DFT results

We ran HSE06 on r²SCAN+rVV10 geometries on Sc-doped Pbcn HfO2 (6.25 cat.% Sc) with compensating O vacancies on 1.56% of O sites (epitaxially strained to the (001) plane of the polar phase at -2% biaxial strain, in its own lowest-energy orientation, single Hf30Sc2O63 SQS) (remark: not checked against measurements) and found that its calculated E_gap (counting any defect levels) is 5.4 eV.